Simulation summary

Ca-doped Σ5 (310)[001] symmetric tilt grain boundary of bcc Mo, solute coverage of one atom per 0.78 nm² by PBEsol (remark: the same calculation in r2SCAN missed its lab check) -> minimum segregation energy over all sites, relative to a substitutional site in bulk Mo (negative if bound) -0.94 eV
(C_O + H) near the a-SiO2/a-InGaZnO4 interface (model 2), in the amorphous InGaZnO4, 3.7 Å away from interface 1 by r2SCAN (remark: one site in one model; includes a wider rearrangement of the stack; an unsure charge correction; the passivant doesn't stay bonded at the defect; its depth differs with its charge; not checked against measurements) -> binding energy E_b referenced to an isolated H atom, positive for a bound state, for the Fermi level at the valence band maximum of amorphous InGaZnO4 3.83 eV, detachment energy of hydrogen as a free atom when the Fermi level lies at midgap of amorphous InGaZnO4 3.07 eV, binding energy E_b referenced to an isolated H atom, positive for a bound state, for the Fermi level at the conduction band minimum of amorphous InGaZnO4 2.32 eV
amorphous InGaZnO4 with a low mass density of 4.75 g cm⁻³, O atom (neighbours Zn at 2.04 Å (which has 4 O), In at 2.11 Å (5 O), In at 2.15 Å (6 O), In at 2.20 Å (5 O)), defect-free quenched configuration #5, spectral broadening 1 eV, measured ZnO peak used as the energy calibration standard by r²SCAN with a full core hole (remark: not checked against measurements; a learned potential made the glass) -> X-ray absorption cross-section σ at O K-edge peak 1 of 3 0.90 Mb, O K-edge XANES peak height (absolute cross section, 2nd of 3 peaks) 0.78 Mb, O K-edge absorption cross section at the 3rd of 3 peaks 0.74 Mb
gas-phase dissociative electron attachment e⁻ + AlMe2(OSiMe3) → AlMe(OSiMe3)⁻ + CH3 by CCSD(T)//ωB97X-D3(BJ) (remark: not checked against measurements) -> 0 K thermochemical threshold energy 2.29 eV
gaseous CoCl2(OH), name: dichloro(hydroxo)cobalt by binary-encounter-Bethe (BEB) theory on Hartree-Fock orbitals with an ωB97M-V threshold (remark: not checked against measurements) -> electron collisional ionisation rate coefficient in a Maxwellian plasma with kT_e = 2 eV 1e-16 m³/s
cubic zirconium nitride [Fm-3m], [210] tensile deformation with full transverse and shear relaxation by r2SCAN -> transverse strain ε_⊥ orthogonal to [001] and the load under an applied tensile strain of 15% -3.9 %, transverse strain ε_⊥ orthogonal to [001] and the load under an applied tensile strain of 17.5% -4.3 %, transverse strain ε_⊥ orthogonal to [001] and the load under an applied tensile strain of 20% -4.7 %
amorphous Ga-Zn-O with Ga:Zn = 5:1, Ga atom (bonded to 4 O; 3.01 Å from the defect) at an O vacancy holding one H (charge +1; as H on metal; the missing O was bonded to 3 Ga; nearest metals Ga at 1.6 Å, Ga at 1.9 Å, Ga at 3.0 Å, Ga at 3.2 Å and Ga at 3.6 Å) by r2SCAN (remark: not checked against measurements; a learned potential made the glass; includes a lasting rearrangement of the glass; without the cell's charged background, about 0.2 eV higher per unit of positive charge; with the core hole its sign may differ) -> initial-state chemical shift of the Ga 1s binding energy from its mean in the defect-free film 0.89 eV, initial-state ΔBE(Ga 1s) vs. the same atom without the defect 0.27 eV
the aqueous cleavage of the Ge-Ge bond of GeH-Ge at a corner of a ten-atom cage cut from germanium and capped with H, as on a (111) face (a cluster model of germanium) by water, 3 further explicit waters, in pure water, direct path with no adduct by ωB97M-V/SMD//B3LYP-D4 (remark: this method missed its lab check) -> Gibbs free energy of association of the separated reactants into the reactant complex at 25 °C 14.5 kJ/mol, G_rel of the intermediate after bond scission and attachment of a new group to the center (25 °C, reference: separated reactants) 153.4 kJ/mol, Gibbs free energy change from the isolated reactants to the second transition state (hydrogen transfer) at 25 °C 156.5 kJ/mol, relative free energy of the product complex (PC) at 25 °C, with the sum of the isolated reactants set to zero 49.1 kJ/mol